{"formula": "TaB₂", "sg": "P6/mmm, #191", "case": "Alᵢ migration", "xc": "r2SCAN", "magnetic moment of Al at the transition state [Bohr magnetons]": 0.0, "V_rel (saddle point) [Å3]": 28.4, "minimum Al-B distance at the transition state [angstrom]": 2.13, "minimum Al-Ta distance at the transition state [angstrom]": 2.55}